Simulation summary

Ac2Y4O8IBr (I4/mmm), using the Ac2La4O8IBr cell parameters
functional: r2SCAN meta-GGA
effective mass of electrons: 0.41 m_e

chlorine azide (Cmc21), external pressure of 1 GPa
functional: r²SCAN+D3(BJ)
effective mass of electrons: 1.37 m_e

Na2H4InO4Br (P4/nmm), using the Na2H4InO4Cl cell parameters
functional: r2SCAN meta-GGA
effective mass of electrons: 0.42 m_e

tantala (C2/m), +2.4% [001] uniaxial strain, lateral dimensions fixed
functional: r2SCAN meta-GGA
remark: doubtful: it relaxed to a cell whose proportions differ from the given one's by over 8%
effective mass of electrons: 0.76 m_e